According to r²SCAN+rVV10, the Cu monomer at an A step (square microfacet) on Os(0001) has a nearest-neighbor Os distance at the step foot of 2.53 Å, a Bader charge at the foot of the step of 0.13 e and an absolute Hirshfeld spin moment at the foot of the step of 0.00 Bohr magnetons. At the r²SCAN level, a Zn atom (bonded to 5 O; 3.73 Å from the defect) at interstitial H (charge -1; as H on metal; nearest metals Zn at 1.6 Å, In at 1.9 Å, Ga at 3.4 Å, Zn at 3.5 Å and Zn at 3.5 Å) in amorphous In-Ga-Zn oxide (In:Ga:Zn = 2:1:2) (remark: not checked against measurements; a learned potential made the glass; usually not the lowest form at this charge; without the cell's charged background, about 0.2 eV higher per unit of positive charge; with the core hole its sign may differ) shows a Zn 1s binding energy shift without final-state effects, relative to the Zn average in the defect-free film of -0.19 eV and an initial-state chemical shift of the Zn 1s XPS binding energy from the same atom's defect-free value of 0.08 eV. According to HSE06 on r²SCAN geometries, an In atom (bonded to 6 O; to 5 O without the defect; 3.86 Å from the defect) at interstitial H (charge -1; as a hydroxyl; nearest metals Ga at 2.4 Å, Ga at 2.5 Å, In at 3.1 Å, Ga at 3.3 Å and Ga at 3.3 Å) in amorphous InGaZnO_x (In/Ga/Zn molar ratio 1/2/1) (remark: such values missed their lab check, which had only other elements; a learned potential made the glass; metals trap two of the electrons, and in HSE06 such forms are almost never as stable as charge +1; includes a lasting rearrangement of the glass) has a nuclear quadrupole interaction constant C_Q(¹¹⁵In) of -175 MHz. At the r²SCAN+rVV10 level, the removal of one surface atom as Ru(g) on S/Ru(101̄0) with 17.4 S atoms nm⁻² adsorbed on the originally clean surface (0.92 nm² surface cell) (remark: not checked against measurements; a rebuilt layer, which a real surface needn't reach; an upper bound; r2SCAN+rVV10's magnetism here may be an artefact) shows a lowest removal energy found among the sites, with any ligands supplied by the surface of 6.93 eV. At the r²SCAN-D4//ωB97X-D3(BJ) level, the pre-reactive complex for the protonolysis reaction Ru(OH)Cl₃ + H₂O → Ru(OH)₂Cl₂ + HCl in the gas phase (in the singlet electronic state) (remark: not checked against measurements) shows an enthalpy change from the free reactants at 298 K of -87.7 kJ/mol. At the rev-vdW-DF2 level, the reaction Ir(EtCp)(chd)* → Ir(EtCp)* + chd* on Ir(111) precovered with 5.6 CO per nm² (1.61 nm² cell, chd: 1,3-cyclohexadiene) (remark: this method missed its lab check on clean surfaces' barriers; the barrier may be too high, as the path starts above the reactants' lowest state; the clean surface's value is doubtful; DFT didn't follow the whole path) shows a coverage-induced shift of the transition-state energy from its clean-surface value, both relative to the gas phase of 0.77 eV. According to HSE06-D3(BJ)//r²SCAN+rVV10, the etch step *Ga + *SbH2 + HCl(g) → *Ga-Cl + SbH3(g) (HCl turning SbH2 into SbH3; once the site has reacted with 2 HCl) on adsorbate-free GaSb(110) (1.58 nm² surface cell) (remark: not checked against measurements; a better way to the gas may need less) has a desorption energy of the gas-phase product of 1.14 eV. At the r²SCAN level, an In atom (bonded to 5 O and 1 H; to 6 O without the defect; 1.97 Å from the defect) at an O vacancy with one H 3.6 Å away (charge -1; as H on metal; the missing O was bonded to 3 In; the metals nearest to the vacant site are Ga at 1.7 Å, In at 1.7 Å, In at 2.3 Å, In at 3.1 Å and In at 3.1 Å) in amorphous In-Ga-Zn oxide (In:Ga:Zn = 3:1:1) (remark: such values missed their lab check, which had only other elements; a learned potential made the glass; it may ionize in a larger cell; metals trap two of the electrons, and in HSE06 such forms are almost never as stable as charge +1) shows a nuclear quadrupole interaction constant C_Q(¹¹⁵In) of -265 MHz and a quadrupolar asymmetry parameter η_Q of 0.82.